Sc-Pt-Ag compound ScPt₂Ag (P4/mmm, No. 123)
functional: DFT-r2SCAN
ħω_p (directional average): 4.471 eV
basal-plane Drude plasma energy ħω_p: 4.601 eV
c-axis Drude plasma frequency: 4.201 eV
direction-averaged ρλ: 16.18 10⁻¹⁶ Ω m²
in-plane ρλ product: 16.56 10⁻¹⁶ Ω m²
(ρλ)_c: 15.47 10⁻¹⁶ Ω m²

MoHfCN (P31m, No. 157)
functional: DFT-r2SCAN
volume per atom: 12 Å3/atom

Sc-Ta-Ti-Fe compound Sc₂TaTi₃Fe₆ (I4mm, No. 107)
functional: DFT-PBEsol
DOS within ~0.4 eV of EF: 0.509 states/eV per atom
G_VRH: 91.60 GPa
VRH-averaged elastic modulus E: 236.1 GPa
Γ-point frequency of the computational cell's topmost phonon branch: 360.5 cm^-1
formation energy referenced to the P4/mmm phases of ScTi₂Fe₃ and ScTa₂Fe₃: -27.20 meV/atom
Poisson's ratio from the Hill-averaged bulk and shear moduli: 0.289

Ta-Mo compound TaMo₅ (P2/m, No. 10), +1% uniaxial strain along [100]
functional: WC
DOS within ~0.2 eV of EF: 0.507 states/eV per atom
energy relative to the unstrained structure: 1.485 meV/atom
uniaxial stress (tension positive): 2.825 GPa

Tl₂YLuTe₃S (Pm, No. 6), on the lattice of LaYTl2Te3S
functional: DFT-r2SCAN
remark: without LO-TO splitting
top zone-centre optical mode: 223 cm^-1

ordered HgS₀.₂₅Se₀.₂₅Te₀.₅ (P3m1, No. 156)
functional: DFT-PBEsol
volume per atom: 31 Å3/atom

hafnium vanadium selenide HfVSe₄ (P2/m, No. 10)
functional: DFT-r2SCAN
remark: doubtful: it includes the strain energy of another functional's geometry
E_f: -1.2 eV per atom

ZnSrOS (P6₃mc, No. 186)
functional: DFT-PBEsol
remark: without LO-TO splitting
top zone-centre optical mode: 603 cm^-1

Cd₃Se₂Te (P3m1, No. 156), +1.5% biaxial strain in the (0001) plane
functional: DFT-PBEsol
lowest q = 0 optical phonon frequency ν_opt (minus sign if imaginary): 19.26 cm^-1

ordered TiSi₀.₂₅Ge₀.₇₅ (Cm, No. 8)
functional: DFT-PBEsol
E_f: -0.7 eV per atom

RbKPb2S3 (Cm)
functional: DFT-r2SCAN
K–neighbour distance averaged over the 4 closest atoms: 3.085 Å
Rb–neighbour distance averaged over the 4 closest atoms: 3.224 Å

Ag-Cu-Al compound Ag₃CuAl₂ (Pm, No. 6)
functional: DFT-PBEsol
volume per atom: 15 Å3/atom